DFT results

* NiCu6Zn [P4/mmm], neutral H interstitial, 32-atom cell: PBEsol density of states within about 0.4 eV of the Fermi level 0.346 states/eV per atom
* DyTl [Pm-3m, no. 221], neutral Tl monovacancy, 32 atoms/cell: PBEsol (remark: doubtful: the cells may be in different spin or electronic states, so their differences needn't come from the stated change) density of states within about 0.4 eV of the Fermi level 2.807 states/eV per atom, spin polarisation near the Fermi level -74.35 %, net spin moment of the cell 74.12 μB, largest spin moment on one atom 4.593 μB
* Mn2FePt2Ni7 [Cmmm, no. 65]: AM05 density of states within about 0.4 eV of the Fermi level 0.978 states/eV per atom, spin polarisation near the Fermi level -3.41 %, largest spin moment on one atom 3.376 μB
* ZrNbB2 [Amm2, no. 38], neutral antisite Nb on the Zr sublattice, 28 atoms/cell: v2-sregTM density of states within about 0.4 eV of the Fermi level 0.369 states/eV per atom
* SrAg6Zn6 [C2/m]: HISS density of states within about 0.4 eV of the Fermi level 0.267 states/eV per atom
* Mn5Si3-type Y5Si3, Ti incorporated on the Si sublattice, site fraction 1/12: PBEsol density of states within about 0.4 eV of the Fermi level 0.808 states/eV per atom, spin polarisation near the Fermi level -1.09 %, net spin moment of the cell 3.055 μB, largest spin moment on one atom 1.370 μB
* La6Rh2CoAu [R3, no. 146], Pt incorporated on the Rh sublattice (next to 1 Au and 6 La), site fraction 1/8: HSE06 density of states within about 0.4 eV of the Fermi level 0.702 states/eV per atom
* Ti5PdSb2 [C2/c, no. 15], vanadium incorporated on the Ti sublattice (6-fold site), site fraction 1/20: PBEsol density of states within about 0.4 eV of the Fermi level 1.169 states/eV per atom
* LaPt2Zn2 [P2/m, no. 10], Mg incorporated on the Zn sublattice, site fraction 1/12: HSE06 density of states within about 0.4 eV of the Fermi level 0.387 states/eV per atom
* NaPt3O4 [Pm-3n, no. 223], P incorporated on the O sublattice, site fraction 1/16: r²SCAN+D3(BJ)-ATM density of states within about 0.4 eV of the Fermi level 0.237 states/eV per atom
* ZrTi2Al5 [I4/mmm, no. 139], Ge incorporated on the Al sublattice (next to 8 Al and 4 Zr), site fraction 1/25: PBEsol density of states within about 0.4 eV of the Fermi level 0.527 states/eV per atom
* Ag3AsO4 [P-43n], Sc substituting for As, 1 in 4: PBEsol density of states within about 0.4 eV of the Fermi level 0.407 states/eV per atom
* La2Au4GaGe3 [P-4m2], Cu substituting for Ga, 1 in 4: HSE06 density of states within about 0.4 eV of the Fermi level 0.295 states/eV per atom
* MoVSe2Te2 [P3m1, no. 156], Ta incorporated on the vanadium sublattice, site fraction 1/4: rVV10 density of states within about 0.4 eV of the Fermi level 0.285 states/eV per atom, spin polarisation near the Fermi level -22.55 %, net spin moment of the cell 3.461 μB, largest spin moment on one atom 1.014 μB
* rock-salt SnAs [Fm-3m, no. 225], neutral As monovacancy, 32 atoms/cell: PBEsol density of states within about 0.4 eV of the Fermi level 0.418 states/eV per atom
* WAs2 [C2/m]: HSE06 density of states within about 0.4 eV of the Fermi level 0.295 states/eV per atom
* LaRhSn3 [I4mm], neutral La vacancy, 25-atom cell: r²SCAN+SOC density of states within about 0.4 eV of the Fermi level 0.377 states/eV per atom
* TiCu2 [Fd-3m, no. 227], Ta incorporated on the Ti sublattice, site fraction 1/8: r²SCAN-L density of states within about 0.4 eV of the Fermi level 0.951 states/eV per atom, spin polarisation near the Fermi level 24.73 %, largest spin moment on one atom 1.161 μB
* Ge6Si3C [I-4m2, no. 119]: GAM density of states within about 0.4 eV of the Fermi level 0.049 states/eV per atom
* LaAu3As2 [P-1, no. 2]: PBEsol density of states within about 0.4 eV of the Fermi level 0.211 states/eV per atom
* ScTiAl6 [P4/mmm, no. 123], Ga incorporated on the Al sublattice (next to 8 Al, 2 Sc and 2 Ti), site fraction 1/24: PBEsol density of states within about 0.4 eV of the Fermi level 0.421 states/eV per atom
* AgGaAl5 [P4/mmm, no. 123], neutral Ag monovacancy, 28 atoms/cell: r2SCAN density of states within about 0.4 eV of the Fermi level 0.385 states/eV per atom
* Fe2SnBiO6 [R3, no. 146], Ir incorporated on the Fe sublattice (3-fold site), site fraction 1/8: BEEF-vdW (remark: not the ground state) density of states within about 0.4 eV of the Fermi level 0.374 states/eV per atom, spin polarisation near the Fermi level -92.18 %, net spin moment of the cell 31 μB, largest spin moment on one atom 3.832 μB
* Ta2W2Ru [I4/mmm, no. 139], neutral Ru monovacancy, 25 atoms/cell: r2SCAN density of states within about 0.4 eV of the Fermi level 0.482 states/eV per atom
* Hf5AlSn2 [C2/c, no. 15]: r²SCAN+SOC density of states within about 0.4 eV of the Fermi level 0.767 states/eV per atom
* ScFe2CP [Cmcm, no. 63], Zr incorporated on the Sc sublattice, site fraction 1/6: PBEsol density of states within about 0.4 eV of the Fermi level 0.553 states/eV per atom
* 1T-TaS2 [P-3m1]: TASK density of states within about 0.4 eV of the Fermi level 0.436 states/eV per atom
* Ta3W [P4/mmm, no. 123], neutral N interstitial, 32 atoms/cell: PBEsol density of states within about 0.4 eV of the Fermi level 0.935 states/eV per atom
* Ba2SnBi2 [P4/mbm, no. 127]: optB88-vdW density of states within about 0.4 eV of the Fermi level 0.492 states/eV per atom
* Zr8CN7 [P4/mmm, no. 123]: HSE06 density of states within about 0.4 eV of the Fermi level 0.258 states/eV per atom
* Hf3PTe3 [P21/m, no. 11]: HSE06 density of states within about 0.4 eV of the Fermi level 0.296 states/eV per atom
* cubic perovskite BaNbO3 [Pm-3m, no. 221], Rb incorporated on the Ba sublattice, site fraction 1/8: HSE06 density of states within about 0.4 eV of the Fermi level 0.225 states/eV per atom